Li<sub>2</sub>MnN<sub>2</sub>O<sub>8</sub> (space group P4bm, #100)
functional: PBE+U
energy of formation: -1.01 eV per atom